First-principles data

We ran r²SCAN+SOC on ordered Sn0.5Si0.5PO4 in C2/m and found that its magnitude of the valence-band spin splitting is 0.00 meV, its VB spin-splitting coefficient α is 0.00 eV Å, its spin-orbit-induced spin splitting in the conduction band is 0.00 meV and its conduction-band spin-splitting constant α is 0.00 eV Å.

We ran r²SCAN on Ni9S8 in Fm-3m and found that its R(450 nm) is 55 %, its R(550 nm) is 58 %, its R(633 nm) is 52 % and its R(650 nm) is 52 %.

We ran r²SCAN+rVV10 on ordered Mg0.5Zn0.5Se in R3m and found that its B0 is 58 GPa.

We ran r²SCAN on O6Rh2W in P4_2/mnm and found that its B0 is 256 GPa.

When NH4C2HO4 in P2_1/c is calculated with r²SCAN+rVV10, the valence-band separation Ev1 − Ev2 is 0.00 eV.

We ran r²SCAN+rVV10 on PdRh3Te8 in C2/m and found that its electronic density of states at the Fermi level N(EF) is 0.43 per eV per atom.

We ran r²SCAN on Co2RhTe6 in C2/m and found that its CIE 1976 lightness is 79, its redness (a*) is -1, its b* is 3 and its metric chroma C*ab is 4.

When Al4GeS4 in Pa-3 is calculated with r²SCAN shifted to the HSE06 gap, the E_onset (direct absorption, α = 10/μm) is 3.83 eV, the α at 589 nm (direct transitions only) is 0.00 per μm and the ideal solar cell efficiency η (thickness L = 0.5 μm, direct absorption) is 0.6 %.

When LaBr2F in R3m is calculated with r²SCAN+rVV10, the ⟨V_Bader⟩(La) is 19.3 Å^3, the ⟨V_Bader⟩(Br) is 37.4 Å^3 and the ⟨V_Bader⟩(F) is 12.1 Å^3.

We ran r²SCAN on Ca2PPd3 in R-3m and found that its volume per atom is 18 A^3/atom.

We ran r²SCAN on Co2RhZr3 in P4/mmm and found that its volume per atom is 17 A^3/atom.

We ran r²SCAN on Mo3P2V in Immm and found that its R(450 nm) is 55 %, its R(550 nm) is 57 %, its R(633 nm) is 58 % and its R(650 nm) is 59 %.